r2SCAN meta-GGA gives In2O3:Si (Ia-3, 6.25% of In sites, [Si] = 1.9×10²¹ cm⁻³) (periodic array of neutral dopants, site beside 6 O, at the undoped r2SCAN lattice, site symmetry -3, no spin-orbit coupling) (remark: not checked against measurements; another form is close in energy, and other methods may prefer it) a shift of the lowest VBM sublevel (doped − undoped) of -0.287 eV, a weight of the lowest split VBM level in the spectral function of 11 %, a doping-induced shift of the second-lowest sublevel of the split valence band edge of -0.094 eV, a spectral weight in the next-to-lowest level arising from valence band edge splitting of 13 %, a shift on doping of the third-lowest level into which the valence band edge splits of 0.058 eV and a spectral weight of the third-lowest level into which the valence band edge splits of 33 %.
r2SCAN on r2SCAN+rVV10 geometries predicts that V_O at the 180° (100) DW in polar o-phase Hf0.5Zr0.5O2 (Pca2_1) (with the tetragonal pattern kept and the polar layers in register, cations ordered in planes that alternate along c, charge +2, defect at (0.25, 0.75, 0.25) of the non-polar parent's cell, 3-fold O site, one defect per 51 Å² of wall) (remark: not checked against measurements; the defect changes its form as the wall passes; a layer can be half reversed, so the wall's places are only nominal; the periodic cell distorts the wall's potential step; the wall slides freely from some places; the fixed cell favours places midway through a step; uncorrected for its images' field, which can attract the wall) has a defect–domain-wall binding energy (positive = attractive) of 0.750 eV.
r2SCAN+rVV10 predicts that the reaction Ru(tmm)(CO)3 → Ru(tmm)(CO)2* + CO (Ru(tmm)(CO)3 = tricarbonyl(trimethylenemethane)ruthenium) at a full inhibitor layer of (dimethylamino)trimethylsilane (bound by SiMe3(NMe2) + H* → SiC3H9* + C2H7N; 2.7 per nm²) on a-MoO3 surface (4.1 OH nm⁻²) representing the native oxide of molybdenum (1.46 nm² cell) (remark: one patch of a glass that a learned potential made) has a TS bond length of the reacting Ru–O pair of 2.82 angstrom and a TS bond length of the reacting Ru–C pair of 2.99 angstrom.
r2SCAN+rVV10 predicts that the reaction H2(g) + Cl* → H* + HCl(g) (exchange with a surface group; the two bonds swap partners) at a surface Si atom on chlorine-passivated silicon (001) 2×1 surface at −3.0% strain parallel to the surface (2.22 nm² cell) has a d(H–Si) at the TS (bond formed) of 1.66 angstrom, a d(H–Cl) at the TS (bond formed) of 1.57 angstrom, a R(H-H) in the transition-state geometry, bond broken of 0.99 angstrom, a TS bond length of the Si–Cl bond that is cleaved of 2.54 angstrom and a lower bound on the imaginary mode frequency at the first-order saddle point of 920 cm⁻¹.
r2SCAN meta-GGA predicts that a Zn atom (bonded to 5 O; 3.36 Å from the defect) at an O vacancy holding one H (charge -1; as H on metal; the missing O was bonded to 3 Ga; nearest metals Ga at 1.4 Å, In at 2.1 Å, Zn at 2.4 Å, Ga at 3.3 Å and Ga at 3.4 Å) in a-InGaZnO (In:Ga:Zn = 1:3:2) (remark: such values missed their lab check; a learned potential made the glass; metals trap two of the electrons, and in HSE06 such forms are almost never as stable as charge +1) has a C_Q (e²qQ/h) of ⁶⁷Zn of -11.0 MHz and an EFG tensor asymmetry of 0.84.
ωB97X-D3(BJ) (ωB97X-V for some structures) gives the gas-phase oxidative addition Ru(PhEt) + CH3OH → RuH(CH3O)(PhEt) (PhEt: ethylbenzene) a ΔSr(T = 298 K, P = 1 bar) of -177.9 J/(mol K) and a zero-point energy correction to the reaction enthalpy of 2.0 kJ mol⁻¹.
ωB97X-D3(BJ) predicts that gaseous SiH2ClSiCl3 has a permanent dipole moment of 1.32 D.
LAK on r2SCAN geometries gives an O atom (bonded to 1 In and 2 Ga at 1.82 to 2.09 Å) in non-crystalline InGaZnO4 (defect-free, quenched sample 2) (remark: such values missed their lab check; a learned potential made the glass) a NQCC C_Q for ¹⁷O of 4.55 MHz.
ωB97M-V//PBE0-D3(BJ) gives the gas-phase reaction AsH2(SMe) → AsH + MeSH (remark: not checked against measurements) a reaction enthalpy at 298 K of 166.3 kJ mol⁻¹, a Gibbs energy change on reaction at 298 K and 1 bar of 122 kJ mol⁻¹, a Gibbs energy change on reaction at 500 K and 1 bar of 92 kJ mol⁻¹ and a Gibbs energy change on reaction at 700 K and 1 bar of 63 kJ mol⁻¹.
r2SCAN+SOC gives LuIrSn (space group P-62m) (r2SCAN structure) a Sharvin conductance per unit area through the (0001) plane of 0.524 ×10¹⁵ S/m², a Sharvin conductance per unit area through the (10-10) plane of 0.284 ×10¹⁵ S/m², a Sharvin conductance per unit area through the (11-20) plane of 0.284 ×10¹⁵ S/m² and a Sharvin conductance per unit area through the (10-11) plane of 0.477 ×10¹⁵ S/m².
PBEsol ΔSCF on r2SCAN+rVV10 geometries predicts that a Cl atom (in BCl; bonded to B) of reacted BCl3 (split into BCl (on O) and 2 × Cl (on Zn)) on hydroxylated wurtzite ZnO(0001) (5.6 bridging OH/nm²) (coverage 0.92 per nm²) (remark: its lab check passed, but had no case like this; the slab has an unscreened polarization field; the slab's own field lowers the top's lines by roughly 0.2 eV against the substrate's; other products may be lower) has a Cl 2p3/2 BE (vs. E_vac of the adsorbate-free surface, one-point calibration to experiment) of 203.07 eV.
HSE06 on r2SCAN geometries gives an O atom (bonded to 3 In; 3.00 Å from the defect) at interstitial H (charge +1; as a hydroxyl; nearest metals In at 2.6 Å, In at 2.8 Å, In at 2.9 Å, In at 3.0 Å and Ga at 3.1 Å) in a-InGaZnO (In:Ga:Zn = 2:2:1) (remark: such values missed their lab check; a learned potential made the glass) a NQCC C_Q for ¹⁷O of 5.83 MHz.
r2SCAN meta-GGA gives Ni at the Mo(001)/TiN(001) coincidence interface (substituting on the most open Mo site, one solute atom per 0.79 nm², matched at 8:9 surface cells, rotated by 45°, TiN strained by -0.7% and -0.7%) (remark: not checked against measurements; an idealized interface, with no sites tried inside the TiN) a segregation energy relative to a substitutional site in bulk Mo (negative = favorable segregation) of 0.15 eV.
transition-state theory with Eckart tunneling on ωB97M-V//ωB97X-D3(BJ) gives the protolytic cleavage of a ligand from NbF5 by (CH3)2NNH2 yielding Nb(CH3N(CH3)NH)F4 and HF in the gas phase (remark: this method missed its lab check on rates; the pair may be trapped as a complex) a log10 k_HPL at 100 °C (k in cm³/molecule/s) of -15.6, a log10 k_HPL at 200 °C (k in cm³/molecule/s) of -15.5, a log10 k_HPL at 300 °C (k in cm³/molecule/s) of -15.4 and a log10 k_HPL at 400 °C (k in cm³/molecule/s) of -15.3.
r2SCAN meta-GGA predicts that a Zn atom (bonded to 4 O; 3.52 Å from the defect) at interstitial H (charge -1; as a hydroxyl; nearest metals Zn at 2.1 Å, Zn at 2.3 Å, Ga at 2.3 Å, In at 2.7 Å and In at 3.0 Å) in amorphous In-Ga-Zn oxide (In:Ga:Zn = 2:1:1) (remark: not checked against measurements; a learned potential made the glass; it may ionize in a larger cell; metals trap two of the electrons, and in HSE06 such forms are almost never as stable as charge +1; without the cell's charged background, about 0.2 eV higher per unit of positive charge; with the core hole its sign may differ) has a Zn 1s binding energy shift without final-state effects, relative to the Zn average in the defect-free film of -0.34 eV and a change in the atom's initial-state Zn 1s binding energy on introducing the defect of -0.28 eV.
scalar-relativistic r2SCAN gives an isolated neutral Ca–Ni atom pair (lowest electronic state found, spin-unrestricted) a mean-square total spin ⟨S²⟩ at a distance of 0.5 Å of 2.02, a mean-square total spin ⟨S²⟩ at a distance of 0.6 Å of 0.00, a mean-square total spin ⟨S²⟩ at a distance of 0.7 Å of 0.00, a mean-square total spin ⟨S²⟩ at a distance of 0.8 Å of 0.00, a mean-square total spin ⟨S²⟩ at a distance of 0.9 Å of 0.00 and a mean-square total spin ⟨S²⟩ at a distance of 1 Å of 0.00.